{"formula": "monoclinic NiHf₂P", "sg": "P2₁/m", "case": "(010) surface plane, 5.3 Å thick film", "xc": "GGA-PBEsol", "surface energy [J/m²]": 2.42}